Crystal & Space group & System & Functional & Remark & Result \\
\hline
amorphous SiO$_2$ with 4.1 OH/nm² & - & reaction O-H* + O-Zr(NMe2)3* → (O)2Zr(NMe2)2* + HNMe2 (later ligand exchange; following O-H* + Zr(NMe2)4 → O-Zr(NMe2)3* + HNMe2; the grafted Zr is bonded to one O of the surface), 1.45 nm² simulation cell & r2SCAN+rVV10 & this method missed its lab check on barriers; may be largely strain; one patch of a glass that a learned potential made; other bonds change too & reverse barrier height with respect to the products in their adsorbed state 1.86 eV; max(E$_j$ − E$_i$) over all states i and later states j of the reaction path, including the desorbed state 0.70 eV \\
HfN (hafnium mononitride) & Fm-3m & vacancy-mediated migration of Al, Hf-site substitutional–vacancy pair, vacancy also on the Hf site & HSE06 on r2SCAN geometries & not checked against measurements; a hybrid on so coarse a k-mesh is unreliable in a metal; activation energies built on it missed their lab check & E$_m$ (3D) 4.49 eV \\
interstitial N atom beneath the Ir(111) surface & - & 10.3 N/nm² adlayer (6 per cell), weakest-bound atom placed in its most stable position at most 2.15 Å beneath the surface, all others adsorbed & rev-vdW-DF2 & - & lowest of the three vibrational frequencies of N (host atoms fixed) 635 1/cm; middle of the three vibrational frequencies of N (host atoms fixed) 646 1/cm; frequency ν of the stiffest of the three localized N modes with the host held fixed 714 1/cm \\
β-Si3N4(0001) with 6.0 NH2 and 6.0 NH per nm² & - & etch step (*N)2SiF2 + H2S(g) → (*N)SiF2(SH) + *NH (H2S breaking the Si-N back bond; once the site has reacted with 1 HF; the site also has a dative bond to *NH2), 1.50 nm² cell & r2SCAN+rVV10 & this method missed its lab check on barriers & forward barrier from the adsorbed state 2.94 eV; transition-state energy minus the sum of the isolated reactant energies 2.52 eV; reverse barrier 2.48 eV \\
gaseous ReCl5 & - & name: rhenium pentachloride & B2GP-PLYP-D3(BJ)//ωB97X-D3(BJ) & the singlet is spin-contaminated, so the true gap is probably about twice this & ΔE(triplet → singlet) excluding zero-point energy 0.29 eV \\
Si-for-S substitution in a freestanding 2H-phase MoS$_2$ monolayer & - & - & HSE & such values missed their lab check & acceptor ionization energy (0/−) 1.05 eV; (0/−) acceptor level below the conduction band 1.17 eV; vacuum-aligned ε(0/-1) -5.32 eV; (−/2−) double acceptor level above the valence band 2.65 eV; (−/2−) double acceptor level below the conduction band -0.43 eV; vacuum-aligned ε(-1/-2) -3.73 eV \\
amorphous InGaZnO4 of low density (5.24 g/cm³) & - & O atom (bonded to 2 In and 1 Ga; 2.70 Å from the defect) at an O vacancy holding two H (charge 0; as two H on metals; the missing O was bonded to 2 Ga and 2 Zn; nearest metals Ga at 1.8 Å, Zn at 2.1 Å, Ga at 2.7 Å, Zn at 2.7 Å and Zn at 3.6 Å) & r²SCAN & not checked against measurements; a learned potential made the glass; includes a lasting rearrangement of the glass; with the core hole its sign may differ & initial-state oxygen 1s core-electron binding energy minus its mean value in the film without defects -0.18 eV; initial-state ΔBE(O 1s) vs. the same atom without the defect -0.15 eV \\
gas-phase reaction SiMe3(NHMe) → SiHMe3 + HN=CH2 & - & - & ωB97M(2)//PBE0-D3(BJ) & not checked against measurements & single-step barrier height in enthalpy at 298 K 341.4 kJ/mol \\
initially bare Al(111), after adsorbing 29.0 H per nm² & - & 0.83 nm² cell & r2SCAN+rVV10 & a rebuilt layer, which a real surface needn't reach; from a provisional projection & average ICOHP of the intact Al–Al back bonds before surface modification, for a lifted surface Al that binds 4 added H -2.22 eV; post-modification mean ICOHP of intact back-bonds to Al, for lifted surface Al bonded to 4 added H -1.95 eV \\
COS adsorbed on amorphous Al2O3 with 7.2 OH per nm² & - & coverage 0.90 per nm², intact & ωB97M-V//r2SCAN+rVV10 & not checked against measurements; one small patch, and a learned potential made the glass; the surface is metastable, as it has a lower form & adsorption energy, negative when adsorption is favourable -0.50 eV \\
amorphous In2O3 & - & O atom (of a hydroxyl; neighbours In at 2.22 Å (which has 4 O), In at 2.28 Å (5 O), In at 2.47 Å (6 O); H at 0.980 Å; 0.98 Å from the defect) at an O vacancy holding two H (charge +2; as one H on metal and a hydroxyl; the missing O was bonded to 4 In; nearest metals In at 2.0 Å, In at 2.1 Å, In at 2.7 Å, In at 2.8 Å and In at 3.8 Å) & r²SCAN & not checked against measurements; a learned potential made the glass; without the cell's charged background, about 0.2 eV higher per unit of positive charge; with the core hole its sign may differ & initial-state oxygen 1s core-electron binding energy minus its mean value in the film without defects 1.15 eV; initial-state ΔBE(O 1s) vs. the same atom without the defect 1.64 eV \\
gas-phase DEA reaction NbOCl$_2$ + e⁻ → NbCl$_2$⁻ + O & - & - & PBE0-D3(BJ)//ωB97X-D3(BJ) & not checked against measurements; a ground state's spin is unsure & thermochemical threshold E$_{th}$(0 K) 6.03 eV \\
SiN(CH$_3$)$_2$(ads) → N(CH$_3$)$_2$(ads) + Si(ads) on Si-terminated NbSi$_2$(10-12) & - & - & RPBE//rev-vdW-DF2 & not checked against measurements & reaction energy for separately adsorbed reactants and products 0.20 eV \\
(111)-oriented Si with 100% of its top-layer atoms carrying one CH$_3$ apiece & - & etch step (*Si)3Si(CH3) + H2O(g) + H2O(g) → (*Si)2Si(CH3)(OH) + *SiH + H2O(g) (H2O breaking the Si-Si back bond, with a second H2O as the proton's relay), lateral cell size: 1.15 nm² & r2SCAN+rVV10 & - & ZPE correction to the coadsorption energy of both molecules before reaction 0.11 eV; ZPE correction to the reaction energy (separated reactants → separated products) 0.04 eV \\
gas-phase dissociative electron attachment e⁻ + GaMe2F → GaMe2 + F⁻ & - & - & PBE0-D3(BJ)//ωB97X-D3(BJ) & not checked against measurements & thermochemical threshold E$_{th}$(0 K) 2.44 eV \\
gaseous Mo(CO)4(CNMe) & - & name: tetracarbonyl(methyl isocyanide)molybdenum & ωB97M-V//ωB97X-D3(BJ) & not checked against measurements & vertical first electron affinity 1.03 eV; EA_adiab 1.27 eV; vertical photodetachment energy of the anion 1.80 eV \\